When C7H4CuN4O3 in P-1 is calculated with r2SCAN+rVV10, the hole mass (at 7° from c) is 2.9 m_e, the hole mass (at 9° from a) is 4.7 m_e and the hole mass (at 9° from the normal to the ac plane) is 14 m_e. We ran r2SCAN+rVV10 on VKS2 in C2/c and found that its hole mass (along b) is 1.3 m_e and its hole mass (along a) is 17 m_e. When ZnLi2SiSe4 in I-4 is calculated with r²SCAN, the hole mass (in the ab plane) is 1.4 m_e and the hole mass (along c) is 0.84 m_e. We ran r²SCAN on PdY2RaO5 in P4/mbm and found that its hole mass (in the ab plane) is 3.6 m_e and its hole mass (along c) is 2.8 m_e. When Ca2LaFe2GaO8 in Pm is calculated with r2SCAN+U, the hole mass (along a) is 0.60 m_e and the hole mass (along c) is 18 m_e. We ran r2SCAN+U on Mn11ZnO16 in C222 and found that its hole mass (along b) is 1.7 m_e, its hole mass (along c) is 5.0 m_e and its hole mass (along a) is 16 m_e. When Sr2OTe in Cmcm is calculated with r2SCAN+rVV10, the hole mass (along a) is 0.19 m_e, the hole mass (along c) is 1.6 m_e and the hole mass (along b) is 2.0 m_e. We ran r²SCAN on monoclinic NbAlO4 and found that its hole mass (at 35° from a) is 6.5 m_e, its hole mass (along b) is 6.9 m_e and its hole mass (at 35° from the normal to the ab plane) is 8.6 m_e. When SmNd2Li3Te6 in C2/m is calculated with r2SCAN+rVV10, the hole mass (normal to the ab plane) is 0.23 m_e, the hole mass (along b) is 1.3 m_e and the hole mass (along a) is 1.4 m_e. We ran r²SCAN on Au2Na4AsP in Amm2 and found that its hole mass (along a) is 0.17 m_e, its hole mass (along c) is 1.4 m_e and its hole mass (along b) is 1.6 m_e. When K5(AsO4)F2 in Amm2 is calculated with r²SCAN, the hole mass (along a) is 2.8 m_e. When chalcopyrite AlInAs2 in I-42d is calculated with r2SCAN+rVV10, the hole mass (in the ab plane) is 0.49 m_e and the hole mass (along c) is 0.47 m_e. When HfNaKO3 in C2/c is calculated with r²SCAN, the hole mass (along c) is 2.6 m_e, the hole mass (normal to the bc plane) is 4.5 m_e and the hole mass (along b) is 12 m_e. We ran r2SCAN+U on CrAsO4 in I41md and found that its hole mass (in the ab plane) is 4.2 m_e and its hole mass (along c) is 6.8 m_e. We ran r2SCAN+U+rVV10 on VErCsBr6 in P312 and found that its hole mass (in the ab plane) is 25 m_e. We ran r2SCAN+rVV10 on C10H20I8S4 in P-1 and found that its hole mass (at 9° from [10−1]) is 1.0 m_e, its hole mass (at 25° from the normal to the ac plane) is 3.8 m_e and its hole mass (at 16° from [111]) is 33 m_e.